DFT results

compound	symmetry	system	method	remark	result
intermetallic Ru5Cu3	Amm2, No. 38	-	hybrid DFT (HSE06)	-	DOS near EF (about ±0.2 eV) 0.614 states/eV per atom
Sr2MnSnO6 (strontium manganese tin oxide)	I4/m, No. 87	-1.2% (001) biaxial strain	hybrid DFT (HSE06)	-	lattice constant a 5.442 Å; c 7.972 Å; mass density 6.258 g/cm3; mean nearest-neighbor separation 2.038 Å; minimum first-shell distance around O 1.879 Å; longest O bond length in the first coordination shell 2.067 Å
V4CN	C2/m	-	hybrid DFT (HSE06)	-	calculated band gap Eg 0.00 eV
NaPbSeI	R3m	-	DFT (PBEsol)	-	frequency of the lowest Γ-point optical mode (negative values denote imaginary frequencies) 54.32 cm^-1; mean clamped-ion dielectric constant 6.831; κl,avg (300 K) 1.007 W m⁻¹ K⁻¹; lattice thermal conductivity perpendicular to the c axis at 300 K 1.151 W m⁻¹ K⁻¹; lattice thermal conductivity parallel to c (300 K) 0.721 W m⁻¹ K⁻¹; direction-averaged lattice contribution to the thermal conductivity at 300 K with every element isotopically pure 1.009 W m⁻¹ K⁻¹
GaGeO3	P-31m	-2.4% uniaxial strain along [11-20]	SevenNet-0 (machine-learned potential)	-	volume 13.0 Å3/atom
W3Ge4Si2	C222, No. 21	-	PET-MAD-S 1.6 (machine-learned potential)	-	frequency of the lowest Γ-point optical mode (negative values denote imaginary frequencies) 121.6 cm^-1
Na2AgAuSe2 (sodium silver gold selenide)	P-6m2, No. 187	-	DFT (r2SCAN)	-	volume 22.7 Å3/atom
3R-tungsten disulfide	-	+3% shear, axes [1-100] and [11-20]	rev-vdW-DF2	-	mean nearest-neighbor separation 2.406 Å; minimum first-shell distance around W 2.405 Å; longest W bond length in the first coordination shell 2.429 Å
ordered Na0.5K0.5TlBr2	Cmmm, No. 65	-	DFT (PBEsol)	-	mean clamped-ion dielectric constant 4.247; polarization-averaged long-wavelength refractive index 2.061
ordered Cs1.5K0.5AuP	Pm, No. 6	-	DFT (r2SCAN)	-	frequency of the lowest Γ-point optical mode (negative values denote imaginary frequencies) 30.44 cm^-1
GdCo2Ge2	I4/mmm	-	LDA+U	not the ground state	net magnetization 1.44 μB per atom
intermetallic MoPt5	Cmmm, No. 65	-	EAM (force field)	-	frequency of the lowest Γ-point optical mode (negative values denote imaginary frequencies) 83.38 cm^-1
TaCuGe	P63/mmc	on the lattice of ZrCuGe	DFT (r2SCAN)	without LO-TO splitting	highest-frequency Γ mode without LO–TO splitting 263 cm^-1
MgCdZnS3 (magnesium cadmium zinc sulfide)	P3m1, No. 156	-	DFT (PBEsol)	-	volume 22.1 Å3/atom
HfGaAl2	I4/mmm	-	DFT (r2SCAN)	-	DOS near EF (about ±0.2 eV) 0.269 states/eV per atom; mean carrier speed at the Fermi energy 7.798 10⁵ m/s; isotropically averaged Drude plasma energy 5.219 eV; unscreened plasma energy in the basal plane 5.421 eV; bare c-axis plasma frequency ωp,c 4.790 eV; direction-averaged resistivity scaling figure of merit (ρ0λ) 15.18 10⁻¹⁶ Ω m²
intermetallic SrAg5	P6/mmm, No. 191	-	DFT (LDA)	-	DOS near EF (about ±0.2 eV) 0.413 states/eV per atom
intermetallic TiHf2Ga	P4/mmm, No. 123	-	r²SCAN-L	-	calculated band gap Eg 0.00 eV
SrAuSb (strontium gold antimonide)	P-6m2, No. 187	under uniaxial strain of +1.6% in the [11-20] direction, other dimensions fixed	DFT (r2SCAN)	-	DOS near EF (about ±0.2 eV) 0.092 states/eV per atom; energy difference ΔE with respect to the unstrained lattice 2.723 meV per atom; uniaxial normal stress (compression negative) 1.945 GPa
SnBi4S7 (tin bismuth sulfide)	P-3m1, No. 164	uniaxial [11-20] strain of +1.2%	r²SCAN+rVV10	-	volume 25.9 Å3/atom
NaK2P (sodium potassium phosphide)	Fm-3m, No. 225	-	DFT (r2SCAN)	-	frequency of the lowest Γ-point optical mode (negative values denote imaginary frequencies) 19.38 cm^-1; signed birefringence (nε − nω) 0.000
ordered MoSe0.25Te1.75	Cm, No. 8	-	hybrid DFT (HSE06)	-	calculated minimum direct energy gap 1.294 eV
intermetallic TiMoZnAl	Pmmm, No. 47	-	DFT (r2SCAN)	-	calculated band gap Eg 0.00 eV
intermetallic SrCuZn2In	Imm2, No. 44	at the lattice parameters of SrAgZn2In	DFT (PBEsol)	-	resistivity ρ at 300 K 18.6 μΩ cm
MnCoPtNi	Pmmm	-1.5% biaxial strain in the (001) plane	PBEsol+DMFT	-	maximum dynamically screened moment of a d shell in the paramagnetic state 3.638 μB; max. d-shell μ_inst 3.790 μB
molybdenum dinitride	P6_3/mmc, No. 194	P = 5 GPa	DD-RSH-CAM	-	calculated band gap Eg 1.46 eV
intermetallic NbW4Mo	C2/m, No. 12	-	hybrid DFT (HSE06)	-	DOS near EF (about ±0.2 eV) 0.300 states/eV per atom
intermetallic TiNbAl2	P4/mmm, No. 123	-	r²SCAN+rVV10	-	calculated band gap Eg 0.00 eV
MgK2H3F	Immm, No. 71	+2% (001) biaxial strain	DFT (r2SCAN)	-	lattice constant a 4.062 Å; b-axis lattice constant 4.140 Å; c 13.27 Å; mass density 1.853 g/cm3; mean nearest-neighbor separation 2.224 Å; minimum first-shell distance around K 2.771 Å
intermetallic Ti2NiAl8	P4/mmm, No. 123	-	DFT (LDA)	-	ΔEf -0.43 eV atom⁻¹
intermetallic ScMnFeCo3	R3m, No. 160	-	DFT (r2SCAN)	-	net magnetization 1.80 μB per atom
MgHf3C	Pm-3m	-	PET-MAD-S 1.6 (machine-learned potential)	-	ΔEf -0.36 eV atom⁻¹
RbCdP	P4/nmm	-	rSCAN	doubtful: it includes the strain energy of another functional's geometry	ΔEf -0.44 eV atom⁻¹